DFT results

crystal	symmetry	case	expt.	functional	remark	result
orthorhombic Ta2PtPd	Cmmm, orthorhombic	biaxial ε_∥ = +1.5%, (001) plane	-	BLYP	-	lowest optical phonon at the zone centre (negative if imaginary) 45.95 cm⁻¹
Mg2CdZnS4	R3m	-	-	GGA-PBEsol	without LO-TO splitting	top optical phonon 369 cm⁻¹
MgHgS2	R-3m	-	-	SCAN+rVV10	-	hole mass (harmonic mean over directions) 1.028 m_e
rhombohedral Hf2WAl3	R-3m, rhombohedral	-	-	optB86b-vdW	-	volume 17.4 Å³ per atom
tetragonal AgGa3	P4/mmm, tetragonal	-	-	GGA-PBEsol	-	density 7.693 g/cm³; mean distance to the nearest neighbour 2.854 Å; lattice constant a 2.919 Å; lattice constant c 8.028 Å; mean distance from the Ga site to its 12 nearest neighbours 2.903 Å
tetragonal Ta2NbSn2	P4/mbm, tetragonal	-	-	PET-OMAD-S (machine-learned potential)	-	lowest optical phonon at the zone centre (negative if imaginary) 29.80 cm⁻¹
tetragonal Rh4Fe	I4/m, tetragonal	-	-	MACE-MPA-0 (machine-learned potential)	not the ground state	elastic constant C44 168.1 GPa; Poisson's ratio (Hill average) 0.277; longitudinal speed of sound in a polycrystal 6.134 km/s; transverse speed of sound in a polycrystal 3.407 km/s; elastic Debye temperature 470.6 K
Ba2O5I	C2	on the lattice of Sr2O5I	-	HSE06 hybrid DFT	-	calculated band gap 0.00 eV
tetragonal VPd	P4/nmm, tetragonal	-	-	SCAN	-	density of states within about 0.2 eV of the Fermi level 0.955 states/eV per atom
MgZn3STeSe2	Pmm2	-	-	r2SCAN meta-GGA	-	calculated band gap 1.58 eV
tetragonal TiNbRu2	P4/mmm, tetragonal	-	-	HSE12	without LO-TO splitting	top optical phonon 274 cm⁻¹
Sn6SiO8	F-43m	+2.25% shear strain between [110] and [001]	-	GGA-PBEsol	-	lowest optical phonon at the zone centre (negative if imaginary) -62.41 cm⁻¹; mean electronic relative permittivity 5.722
orthorhombic ZnPt2In	Pmm2, orthorhombic	-	-	GGA-PBEsol	-	bulk modulus 176 GPa
cubic Ba2SnMnO6	Fm-3m, cubic	-	-	PBEsol+DMFT	not the ground state	largest lasting moment of a d shell in the paramagnet 3.010 μB; largest instantaneous moment of a d shell 3.205 μB
tetragonal LaAu2Ge2	I4/mmm, tetragonal	-	-	r2SCAN meta-GGA	-	density of states within about 0.2 eV of the Fermi level 0.275 states/eV per atom; Drude plasma energy (mean over directions) 4.928 eV; Drude plasma energy (in the basal plane) 4.742 eV; Drude plasma energy (along c) 5.279 eV; resistivity times mean free path, ρλ (mean over directions) 17.48 10⁻¹⁶ Ω m²; resistivity times mean free path, ρλ (in the basal plane) 19.23 10⁻¹⁶ Ω m²
cubic MgSnF6	Fm-3m, cubic	-	-	DFT-LDA	-	bulk modulus 91 GPa
tetragonal K2Sr2AsP	P-4m2, tetragonal	-	-	PBEsol+SOC	doubtful	hole mass (harmonic mean over directions) 1.342 m_e
trigonal BaNi2As2	P-3m1, trigonal	-	-	AM05	-	volume 20.0 Å³ per atom
monoclinic Ta2NbMo5	C2/m, monoclinic	-	-	GGA-PBEsol	-	resistivity at 300 K 5.1 μΩ cm
orthorhombic Hf2SnTiO8	Cmm2, orthorhombic	-	-	PET-OMat-S (machine-learned potential)	without LO-TO splitting	top optical phonon 760 cm⁻¹
monoclinic Pt4S2SeOTe4	Cm, monoclinic	-	-	r²SCAN+rVV10	-	mean distance from Se to its 3 nearest neighbours 2.592 Å; mean distance from O to its 3 nearest neighbours 2.301 Å
rock-salt BaO	Fm-3m	-	smallest direct gap = 3.98 eV (NaCl type, single crystal, 2 K, direct gap at X point)	HSE06 hybrid DFT	-	calculated smallest direct gap 3.323 eV
rhombohedral Na2ZnGeCl6	R3, rhombohedral	-	-	GGA-PBEsol	-	volume 25.6 Å³ per atom
LiScO2	I-42d	-	-	MACE-MPA-0 (machine-learned potential)	-	elastic constant C44 40.33 GPa; Poisson's ratio (Hill average) 0.310
4H-Ag	P63/mmc	+2% biaxial strain in the (0001) plane, other dimensions held	-	GFN1-xTB (tight binding)	-	energy relative to the unstrained cell 10.47 meV/atom; mean in-plane stress, positive in tension 4.207 GPa
tetragonal PbCl4	I-42m, tetragonal	under 1.5 GPa	-	HLE16	-	calculated band gap 2.10 eV
orthorhombic MoPAs	Cmc2_1, orthorhombic	biaxial ε_∥ = -0.75%, (001) plane	-	BEEF-vdW	-	density of states within about 0.2 eV of the Fermi level 0.175 states/eV per atom; energy relative to the unstrained cell 1.861 meV/atom; mean in-plane stress, positive in tension -2.345 GPa
Cd3Pt4Li	I4/mmm	-	-	BEEF-vdW	-	energy of formation -0.37 eV per atom
CsLiZnSe2	I-4m2	on the lattice of CsLiZnS2	-	r2SCAN meta-GGA	-	mean distance to the nearest neighbour 2.688 Å; mean distance from the Se site to its 4 nearest neighbours 2.470 Å
orthorhombic TiMoN2	Pmmn, orthorhombic	-	-	HSE06 hybrid DFT	doubtful: it includes the strain energy of another functional's geometry	energy of formation -1.11 eV per atom
Ga2AlAsSb2	P3m1	-	-	BEEF-vdW	-	volume 28.5 Å³ per atom
tetragonal NbRhAl2	P4/mmm, tetragonal	-	-	MACE-MPA-0 (machine-learned potential)	-	volume 15.0 Å³ per atom